Simulation summary

Calculations on ZrPd2Si2 (Cmc21) with HSE12s yield a density of electronic states g(E) within roughly 0.2 eV on either side of the Fermi level of 0.317 states/eV per atom.

With r2SCAN, we obtain for the (100) surface of Zr2Te (C2/m) (7.6 Å film) a density of electronic states g(E) within roughly 0.2 eV on either side of the Fermi level of 1.065 states/eV per atom.

Calculations on Rh2Co3 (R-3m, rhombohedral) with MS-PBEl yield a density of electronic states g(E) within roughly 0.2 eV on either side of the Fermi level of 0.913 states/eV per atom, a DOS spin polarization near EF of -55.21 % and a maximum spin magnetic moment on a single atom of 2.102 Bohr magnetons.

With HSE06, we obtain for the (101) surface of TaNb4Ga3 (I4/mcm) (4.5 Å film) (remark: doubtful: the average over energy may be far from the value at the Fermi level itself, and can even change the other way) a density of electronic states g(E) within roughly 0.2 eV on either side of the Fermi level of 0.538 states/eV per atom.